DFT results

Q: What does r²SCAN give for C diffusion along the coincidence interface of Rh(111) with β-Si3N4(0001) (matched at 25:3 surface cells, rotated by 30°, Si3N4 strained by 2% and 2%) (remark: this method missed its lab check; an idealized interface)?
A: The energy of the segregated solute minus that at its most stable site in bulk Rh is -0.89 eV.

Task: estimate the HSE06 on r2SCAN geometries result for an O atom (of a hydroxyl; neighbours Zn at 2.06 Å (which has 5 O), Ga at 2.11 Å (5 O), In at 2.49 Å (6 O); H at 0.970 Å; 0.97 Å from the defect) at interstitial H (charge -1; as a hydroxyl; nearest metals Zn at 2.5 Å, Ga at 2.5 Å, In at 2.7 Å, In at 2.8 Å and Ga at 3.0 Å) in amorphous In-Ga-Zn-O (In:Ga:Zn = 3:2:1) (remark: such values missed their lab check; a learned potential made the glass; metals trap two of the electrons, and in HSE06 such forms are almost never as stable as charge +1).
Answer: NQCC C_Q for ¹⁷O -6.11 MHz and asymmetry parameter of the nuclear quadrupole interaction 0.55

Task: estimate the PBEsol result for the band of the O-H stretch of hydrogen-bonded OH bonded to two Hf (the lower in wavenumber of 2 such; one mode per cell) at the reacting site after the step O-H* + WF6 → O-WF5* + HF on HfO2(-111) (monoclinic, hydroxylated, terminal OH 2.3/nm², bridging OH 2.3/nm²) (lateral cell size 1.3 nm²) (remark: not checked against measurements; the product may have lower forms; rough, from few k-points).
Answer: IR intensity per cell summed over both in-plane directions 2100 km/mol

Q: What does r2SCAN+rVV10 give for an inhibitor layer of trimethoxy(propyl)silane (bound by Si(nPr)(OMe)3 + H* → SiC5H13O2* + CH4O) on TiN(111) + 1 ML O (next-layer N sites) + 1/3 ML H (on O) (lateral cell area: 1.62 nm²) (remark: this method missed its lab check on layers' densities and losses)?
A: The coverage-dependent reaction energy per added molecule (0 to 0.6 molecules per nm²) is -0.80 eV, the coverage-dependent reaction energy per added molecule (0.6 to 1.2 molecules per nm²) is -0.98 eV, the coverage-dependent reaction energy per added molecule (1.2 to 1.8 molecules per nm²) is -0.73 eV and the coverage-dependent reaction energy per added molecule (1.8 to 2.5 molecules per nm²) is -0.15 eV.

Task: estimate the rev-vdW-DF2//r2SCAN+rVV10 result for the reaction SiH2(g) → SiH2* (addition to dangling bonds; the Si atom bridges the two sites) at two bonded surface atoms (bare Ge and bare Ge) on otherwise hydrogen-covered silicon (110) surface (1.25 nm² slab cell) (remark: not checked against measurements; a structure isn't fully relaxed).
Answer: E(product) − E(separated reactants) -2.51 eV

Task: estimate the HSE06 result for an O vacancy near the interface of amorphous Al2O3 on β-Ga2O3(-201) (2.6 Å into the amorphous Al2O3 from interface 2, at a site bonded to 3 Al) (remark: one site in one model; includes a wider rearrangement of the stack; not converged with the cell's size; a lower structure may be missing; this method missed its lab check).
Answer: (+2/0) defect level above EV of β-Ga2O3 3.92 eV, transition level below conduction band of β-Ga2O3 (+2/0) 0.27 eV, thermodynamic transition level ε(+2/0) relative to the valence band maximum of amorphous Al2O3 3.21 eV and conduction band minimum of amorphous Al2O3 minus the (+2/0) charge transition level 2.23 eV

Q: What does PBEsol give for ZrO2:(Gd,F) in the polar Pca2₁ phase, 12.5% cation-site Gd and 6.25% anion-site F (0 GPa, Zr28Gd4O60F4 quasirandom supercell, single configuration) (remark: not checked against measurements)?
A: The cell parameter a is 5.293 Å, the lattice constant b is 5.100 Å and the unit-cell edge c is 5.137 Å.

Task: estimate the RPBE//rev-vdW-DF2 result for c-[C(CHC)CHCHCHCH]* + O* → c-[C(CC)CHCHCHCH]* + OH* on Mo(110).
Answer: activation energy relative to the separately adsorbed reactants 1.95 eV

Task: estimate the PBEsol result for CuAl2 (θ phase) (211) twin boundary with Ti on Cu sites (A = 0.74 nm² per solute) (remark: not checked against measurements; a lower, rearranged form isn't counted).
Answer: effect of solute on work of separation, per solute atom, Rice-Wang (positive = cohesion-enhancing, negative = embrittling), ground-state solute site on either fracture surface -0.19 eV

Task: estimate the scalar-relativistic ωB97M-V result for an isolated neutral Na–Hg atom pair (pair energy minus the sum of the isolated-atom energies, lowest state found) (remark: not checked against measurements).
Answer: energy relative to the separated atoms at R = 0.6 Å 744.6 eV, energy relative to the separated atoms at R = 0.7 Å 440.3 eV, energy relative to the separated atoms at R = 0.8 Å 273.1 eV, energy relative to the separated atoms at R = 0.9 Å 175.4 eV, energy relative to the separated atoms at R = 1 Å 114.8 eV and energy relative to the separated atoms at R = 1.1 Å 75.84 eV

Q: What does HSE06 give for wurtzite GaN alloyed with Li and Zr at 4.17% and 8.33% of the cation sites, respectively (0 GPa, Ga42Zr4Li2N48 quasirandom supercell, single configuration) (remark: not checked against measurements)?
A: The cell parameter a is 3.224 Å and the unit-cell edge c is 5.199 Å.

Q: What does harmonic transition-state theory on r2SCAN+rVV10//rev-vdW-DF2 give for the reaction Si2* → 2 Si* on Ni-terminated δ-Ni2Si(100) (axes b < a < c) (remark: the same calculation in rev-vdW-DF2 missed its lab check on barriers; the saddle has no imaginary mode on a rigid slab)?
A: The log10 of the forward rate constant in s⁻¹ at 200 °C is 7.9, the log10 of the forward rate constant in s⁻¹ at 300 °C is 8.8 and the log10 of the forward rate constant in s⁻¹ at 400 °C is 9.4.

Q: What does HSE06 on r2SCAN geometries give for an O atom (bonded to 1 In, 1 Ga and 2 Zn; 3.86 Å from the defect) at interstitial H (charge +1; as a hydroxyl; nearest metals Ga at 2.4 Å, In at 2.7 Å, Ga at 2.8 Å, Zn at 2.9 Å and In at 3.5 Å) in low-density a-InGaZnO4 model with ρ = 5.53 g·cm⁻³ (remark: such values missed their lab check; a learned potential made the glass)?
A: The NQCC C_Q for ¹⁷O is -1.78 MHz.

Q: What does HSE06 give for aluminum in an interstitial position in HfSiO4 (No. 141) (in the lowest-lying minimum on its diffusion path) (remark: not checked against measurements)?
A: The lowest principal value of the elastic dipole tensor for q = +3, EF = E_VBM (positive = expansive) is 7.0 eV, the elastic dipole tensor, middle principal component, q = +3, EF at VBM, positive if the defect expands the lattice is 11.6 eV and the maximum principal elastic dipole, charge +3, EF − E_VBM = 0 (positive for expansion) is 19.7 eV.

Q: What does r²SCAN give for titanium in an interstitial position in c-Si (total magnetization (μB): 3 for q = +1, 2 for q = 0) (remark: this level is far from its measurements; such barriers missed their lab check, and real ones can be far lower)?
A: The non-radiative electron-capture barrier by Marcus theory, starting from charge state +1 is 0.02 eV and the classical hole capture barrier at charge 0 from the configuration coordinate diagram is 1.97 eV.

Task: estimate the r2SCAN-D4//ωB97X-D3(BJ) result for gaseous Mo(C2H4)(CO)3⁺ (doublet, cation of: tricarbonyl(ethylene)molybdenum).
Answer: quartet-state electronic energy with respect to the doublet state 0.48 eV

Task: estimate the transition-state theory on optB88-vdW//r2SCAN+rVV10 result for the reaction BuPO3H2 → O2P(OH)Bu* + H* (by O-H scission; BuPO3H2 = butylphosphonic acid) on native oxide of tungsten, modeled as amorphous WO3 with 4.1 OH per nm² (1.46 nm² periodic slab, gas held at 10 Pa) (remark: r2SCAN+rVV10 missed its lab check on sticking probabilities; a lower path may exist; one patch of a glass that a learned potential made; the product can fall back, so it assumes a further step that takes 1 s; the product is barely a minimum; with estimated vibrations).
Answer: common logarithm of the net per-site reaction rate in s⁻¹ at 150 °C, competition from other reactions ignored -6.8, common logarithm of the net per-site reaction rate in s⁻¹ at 250 °C, competition from other reactions ignored -5.7, common logarithm of the net per-site reaction rate in s⁻¹ at 350 °C, competition from other reactions ignored -6.5 and common logarithm of the net per-site reaction rate in s⁻¹ at 450 °C, competition from other reactions ignored -7.9

Task: estimate the ωB97M-V/SMD//B3LYP-D4 with no outer waters result for [Co(C3H3N2)(H2O)5]2+ (solvent: water) (octahedral, quintet, ligand bound by 1 ring N; ligand, in any protonation state: imidazole) (remark: a ligand is largely a radical, so the oxidation state is only formal).
Answer: Co charge in Knizia's intrinsic atomic orbital scheme 1.42 e, intrinsic atomic orbital charge on the imidazole ligand 0.12 e, average IAO charge per water ligand 0.09 e, max q_IAO(H) 0.435 e and Nα − Nβ on Co 2.79

Q: What does ωB97M-V//ωB97X-D3(BJ) give for the gas-phase dissociative ionization e⁻ + SnMe3(acac) → SnMe3⁺ + acac + 2 e⁻ (acac: acetylacetonato) (remark: not checked against measurements)?
A: The thermochemical threshold Eth(0 K) is 9.58 eV.

Task: estimate the r²SCAN result for a bismuth dopant on a gallium site in monoclinic Ga2O3 (global-minimum configuration found for each charge state) (remark: not checked against measurements).
Answer: V_rel (q = 0) 17.1 Å^3, rate of change of formation energy with (001) in-plane biaxial tensile strain at charge 0 -297 meV/% and dE_f/dε (uniaxial stress ∥ [100], tensile ε > 0, q = 0) -58 meV/%

Task: estimate the scalar-relativistic LDA result for an isolated pair of neutral Be and As atoms (lowest electronic state found, relative to the separate atoms) (remark: not checked against measurements).
Answer: energy relative to the separated atoms at R = 0.8 Å 63.07 eV, energy relative to the separated atoms at R = 0.9 Å 40.90 eV, energy relative to the separated atoms at R = 1 Å 27.06 eV, energy relative to the separated atoms at R = 1.1 Å 17.79 eV, energy relative to the separated atoms at R = 1.2 Å 11.35 eV and energy relative to the separated atoms at R = 1.3 Å 6.876 eV

Q: What does r2SCAN+rVV10 give for w-Al0.75Sc0.25N:La with La at 12.5% of cation sites (fully relaxed, single Al30Sc12La6N48 SQS, single domain) (remark: not checked against measurements)?
A: The e33 piezoelectric coefficient is 2.20 C/m2, the e31 piezoelectric coefficient is -0.73 C/m2, the e15 piezoelectric coefficient is -0.46 C/m2 and the e31,f piezoelectric coefficient of a substrate-clamped film is -1.89 C/m2.

Task: estimate the BEEF-vdW on rescaled rev-vdW-DF2 geometries result for P in place of one Al atom 4.0 Å below the Al-terminated Al3Ta(110) surface (remark: the same calculation in rev-vdW-DF2 missed its lab check on pure metals).
Answer: substitution energy of P for Al (P referenced to gas-phase PH3 minus 3/2 H2, Al to solid Al) 0.38 eV

Q: What does transition-state theory on HSE06-D3(BJ)//r2SCAN+rVV10 give for the reaction H* + H* → H2(g) (recombinative desorption) at the two atoms of one dimer (Si-H and Si-H) on otherwise pristine Si(001)-2×1 surface except for one Sn atom located just underneath the site (2.36 nm² slab cell) (remark: r2SCAN+rVV10 missed its lab check on barriers)?
A: The common logarithm of the reaction rate constant over the barrier (s⁻¹) at T = 400 °C is -4.3, the common logarithm of the reaction rate constant over the barrier (s⁻¹) at T = 600 °C is -0.2, the common logarithm of the reaction rate constant over the barrier (s⁻¹) at T = 800 °C is 2.4 and the common logarithm of the reaction rate constant over the barrier (s⁻¹) at T = 1000 °C is 4.1.